{"formula": "(112̄0)-oriented ordered Na₁.₅Li₁.₅Sb surface", "sg": "No. 156", "case": "10.1 Å film", "xc": "HSE06@PBE", "calculated minimum direct band gap [eV]": 1.260}
{"formula": "ordered Sc₀.₅Al₀.₅N", "sg": "No. 187", "xc": "DFT (LDA)", "calculated minimum direct band gap [eV]": 1.933}